Computed values

1. GaAl3O6 (R3), +1.2% biaxial strain in the (0001) plane: DFT-PBE harmonic average of the effective mass of holes over crystal directions 1.884 m_e, energy relative to the unstrained structure 3.879 meV/atom, average of the two in-plane principal stresses (tension taken as positive) 5.971 GPa
2. tetragonal AlCo₂Ti (P4/mmm): DFT (r2SCAN) magnetization M 0.25 μB/atom [experiment: AlCo2Ti (L2_1, Fm-3m): saturation moment per atom 0.175 μB]
3. CuAu-ordered AlGaAs2 (P-4m2), -1% uniaxial strain along [100]: PET-OMAD-S+D3(BJ) (machine-learned potential) energy relative to the unstrained structure 0.690 meV/atom, uniaxial stress σ (positive in tension) -1.011 GPa
4. rhombohedral FeBiO₃, external pressure of 5 GPa: mBJ maximum local spin moment 3.997 μ_B [experiment: FeBiO3 (R3c) at ambient pressure: ordered moment 3.8 μB (for Fe, approximate)]
5. Ga2AlBAs4 (P3m1): DFT-PBEsol mean atomic volume 20.4 Å³ per atom
6. Ge₂PBr, 2D sheet, under an in-plane biaxial strain of +2%: HSE03 conduction band minimum below the vacuum level 4.25 eV
7. HfTi2SnS8 (C2/m): DFT-PBE mean atomic volume 22.1 Å³ per atom
8. PtPb3P2 (P1): PET-OMat-S (machine-learned potential) bulk elastic modulus 50 GPa
9. cubic In₃Mg (Pm-3m): PET-OMAD-S (machine-learned potential) (remark: without LO-TO splitting) top zone-centre optical mode 156 cm⁻¹
10. monoclinic Al₂Ga₂NP₃ (Pm): PBEsol+D3 (remark: doubtful) harmonic average of the effective mass of holes over crystal directions 0.304 m_e
11. monoclinic ordered Hf₀.₅Ti₀.₅Si (P2₁/m), biaxially strained by -0.8% in the (001) plane: CHGNet 0.3.0 (machine-learned potential) mean atomic volume 16.1 Å³ per atom
12. orthorhombic Ti₂LaKO₆ (Amm2): SevenNet-0+D3(BJ) (machine-learned potential) wavenumber of the lowest-lying optical phonon at the Brillouin zone centre (negative if imaginary) 53.71 cm⁻¹
13. cubic antiperovskite GaNi₃N, constrained to the Mn₃GaN lattice: DFT-PBEsol mean nearest-neighbour distance 2.017 angstrom, avg. NN distance at the Ni site (2 neighbors) 1.863 angstrom
14. rhombohedral SnCaSc₂O₆ (R3): DFT (r2SCAN) electron band mass 0.59 m_e
15. tetragonal Pt₅CoFe₂ (P4/mmm): r2SCAN+rVV10 (remark: doubtful: it includes the strain energy of another functional's geometry) E_form -0.28 eV/atom
16. orthorhombic Sn₂Ag₃Au₃ (Amm2): MACE-MPA-0 (machine-learned potential) E_form -0.06 eV/atom